LaBiAl2O6 (space group R3), Ti_Bi, 1 out of 4
functional: PBEsol
total magnetization of the cell: 1 μ_B
largest atomic spin magnetic moment: 0.721 μ_B

Sc3SnO (space group P4/mbm), (100) facet, film thickness 9.2 Å
functional: PBEsol
work function Φ: 2.8 eV